Formula, Case, Theory, Remark, Result
a-HfO2 with 6.7 F/nm², "MoCl5 adsorbed on a full inhibitor layer of butanethiol (bound by BuSH + F* → C4H9S* + HF; 4.2 per nm²), less one molecule per cell,, 1.19 nm² cell", r2SCAN+rVV10, not checked against measurements; one patch of a glass that a learned potential made; the slab has a lower form, molecular adsorption energy (negative if bound) -1.09 eV
bare TiN(100), "reaction Hf(MeCp)2Me2 → C14H19Hf* + H* (by C-H scission, on the surface's metal atoms; Hf(MeCp)2Me2 = dimethylbis(methylcyclopentadienyl)hafnium), 1.78 nm² cell, gas at 10 Pa", transition-state theory on r2SCAN+rVV10, this method missed its lab check on sticking probabilities, Arrhenius activation energy of the reaction from the adsorbed state (250 °C) 1.28 eV; log10 of the prefactor of the reaction from the adsorbed state in s⁻¹ (250 °C) 12.3; log10 of the rate constant of the reaction from the adsorbed state in s⁻¹ (250 °C) -0.1; log10 of the reaction probability per collision (250 °C) -7.3
"Mo native oxide, modeled as a-MoO3 with 4.1 OH/nm²", "bis(ethylcyclopentadienyl)ruthenium adsorbed on a full inhibitor layer of (dimethylamino)trimethylsilane (bound by SiMe3(NMe2) + H* → SiC3H9* + C2H7N; 2.7 per nm²), 1.46 nm² cell", transition-state theory on optB88-vdW//r2SCAN+rVV10, not checked against measurements; one patch of a glass that a learned potential made; with estimated vibrations, Arrhenius activation energy of molecular desorption (250 °C) 0.91 eV; log10 of the rate constant of molecular desorption in s⁻¹ (150 °C) 7.4; log10 of the rate constant of molecular desorption in s⁻¹ (250 °C) 9.5; log10 of the rate constant of molecular desorption in s⁻¹ (350 °C) 10.9
Ru(0001) (clean surface), "reaction C2H5S* → C2H5* + S* at a full inhibitor layer of diethyl disulfide (bound by Et2S2 → 2 C2H5S*; 2.5 per nm²), 1.57 nm² cell", RPBE//r2SCAN+rVV10, r2SCAN+rVV10 missed its lab check on layers' densities and losses; the products may lie far above their lowest places, reaction energy (to the adsorbed products) 0.16 eV
Co(0001) (clean surface), "reaction Hf(MeCp)2Me2 → C14H19Hf* + H* (by C-H scission; Hf(MeCp)2Me2 = dimethylbis(methylcyclopentadienyl)hafnium), 1.47 nm² cell", r2SCAN+rVV10, -, C-H distance at the transition state (a bond that the reaction breaks) 1.62 Å; lower bound on the transition state's imaginary frequency 914 cm-1; zero-point correction to the transition-state energy (relative to the separated reactants) -0.30 eV
Ir(111) (clean surface), "full inhibitor layer of (dimethylamino)trimethylsilane (bound by SiMe3(NMe2) → SiC5H14N* + ½ H2), 1.59 nm² cell, 1.9 molecules per nm²", r2SCAN+rVV10, -, work function 3.51 eV
α-cristobalite SiO2(101) with 4.9 Q³ silanols per nm², "reaction O-H* + MoCl5 → O-MoCl4* + HCl, 1.63 nm² cell, gas at 10 Pa", transition-state theory on rev-vdW-DF2//r2SCAN+rVV10, "this method missed its lab check on sticking probabilities; a lower path may exist; a proton moves first, over the path's highest saddle", log10 of the reaction probability per collision (250 °C) -3.7
Mo(110) (clean surface), "Mo(CO)6 adsorbed on a full inhibitor layer of iodoethane (bound by EtI → C2H5* + I*; 2.6 per nm²), 1.54 nm² cell", r2SCAN+rVV10, "not checked against measurements; it binds more strongly between the inhibitors; the inhibitors move aside, over an unknown barrier", molecular adsorption energy (negative if bound) -0.56 eV
Cu(111) (clean surface), "reaction [C8H20NSi]* + Ru(EtCp)2 → EtCp* + [C8H20NSi]Ru(EtCp)* (Ru(EtCp)2 = bis(ethylcyclopentadienyl)ruthenium) at a full inhibitor layer of butyl(dimethylamino)dimethylsilane (bound by SiMe2(nBu)(NMe2) → SiC8H20N* + ½ H2; 1.3 per nm²), 1.48 nm² cell, gas at 10 Pa", transition-state theory on r2SCAN+rVV10, not checked against measurements; an unconfirmed saddle; with estimated vibrations, log10 of the prefactor of the reaction from the adsorbed state in s⁻¹ (250 °C) 13.9; log10 of the rate constant of the reaction from the adsorbed state in s⁻¹ (250 °C) -11.9
"hydroxylated monoclinic ZrO2(-111), with 4.5 bridging OH per nm²", "(2,4-dimethylpentadienyl)(ethylcyclopentadienyl)ruthenium adsorbed, 1.33 nm² cell", optB88-vdW//r2SCAN+rVV10, not checked against measurements, molecular adsorption energy (negative if bound) -1.12 eV
"bare W2N(001) (tetragonal, β-Mo2N-type)", "reaction MoCl5 → MoCl3* + Cl* + Cl* (in which further bonds part too), 1.46 nm² cell, gas at 10 Pa", transition-state theory on optB88-vdW//r2SCAN+rVV10, "r2SCAN+rVV10 missed its lab check on sticking probabilities; its electronic state is in doubt; other bonds change too; the product can fall back, so it assumes a further step that takes 1 s; the slab has a lower form", "log10 of the net rate per site in s⁻¹, ignoring competing reactions (150 °C) 4.0; log10 of the net rate per site in s⁻¹, ignoring competing reactions (250 °C) 3.6; log10 of the net rate per site in s⁻¹, ignoring competing reactions (350 °C) 3.1; log10 of the net rate per site in s⁻¹, ignoring competing reactions (450 °C) 2.8"
clean C54-TiSi2(001), "reaction Hf(NMe2)4 → Hf(NMe2)3* + NMe2* (Hf(NMe2)4 = tetrakis(dimethylamido)hafnium) at a full inhibitor layer of ethanol (bound by EtOH → C2H5O* + H*; 5.1 per nm²), 1.57 nm² cell, gas at 10 Pa", transition-state theory on rev-vdW-DF2//r2SCAN+rVV10, "not checked against measurements; from a constrained structure, not a true saddle; the final products' energy is unknown; the inhibitors move aside, over an unknown barrier; the slab has a lower form; with estimated vibrations", "log10 of the net rate per site in s⁻¹, ignoring competing reactions (150 °C) -34.4; log10 of the net rate per site in s⁻¹, ignoring competing reactions (250 °C) -29.2; log10 of the net rate per site in s⁻¹, ignoring competing reactions (350 °C) -25.7"